Calculations on ZnV3O(PO4)3 [P21/m] with r2SCAN+U yield a convex hull distance ΔE_hull of 70 meV per atom and a crystal density of 3.70 g/cm3. With r2SCAN+rVV10, we obtain for Bi₂Te₂BrCl [P3m1] a bromine electric field gradient (Vzz) of 4.34 ×10²¹ V/m², a η of the EFG at Br of 0.00, a Br NQCC (absolute value) of 32.4 MHz, a highest-frequency Br NQR line of 16.2 MHz, a chlorine electric field gradient (Vzz) of -0.088 ×10²¹ V/m² and a η of the EFG at Cl of 0.00.